compound	space group	system	method	result
CsMg2Cd2As3	No. 99	neutral missing Cd atom, 32-atom host supercell	PBEsol	calculated widest gap near the Fermi level 0.884 eV; calculated gap between filled and empty levels 0.000 eV
Zr3RuO	-	(110)-cut slab, thickness t ≈ 9 Å (ordered-cell indices), Ti substitution at the outermost Zr sites	r2SCAN	work function 3.44 eV
SnPS3	No. 148	-	r2SCAN+rVV10	mean electron mass 0.98 m_e
Mn2Rh2CoIrSi2	P-4m2	-	r2SCAN	net moment 1.25 μB/atom
Ti2PtCuAl2	No. 187	-	r2SCAN	lattice constant a 4.346 Å; lattice constant c 5.482 Å; density 7.561 g/cm³; mean distance to the nearest neighbour 2.583 Å; shortest distance between two atoms 2.509 Å
Bi3SbSe8	P1	-	PET-MAD-S 1.6+D3(BJ) (machine-learned potential)	shear modulus (Hill average) 8.72 GPa; Young's modulus (Hill average) 23.29 GPa; highest zone-centre vibration of the computed cell 256.9 cm⁻¹; energy of mixing from SbSe2 and BiSe2 in the C2/m structure 0.677 meV/atom; Poisson's ratio (Hill average) 0.336
Ta2W4Mo	Cm	(010) surface, 4.5 Å film	r2SCAN	mean distance to the nearest neighbour 2.595 Å; distance between the film's outermost nuclei 2.498 Å; shortest distance between two atoms 2.549 Å
V2RhC	No. 194	-	PBEsol	density of states within about 0.2 eV of the Fermi level 0.778 states/eV per atom; shear modulus (Hill average) 116.9 GPa; Young's modulus (Hill average) 305.5 GPa; elastic constant C11 440.8 GPa; elastic constant C12 173.3 GPa; elastic constant C13 163.9 GPa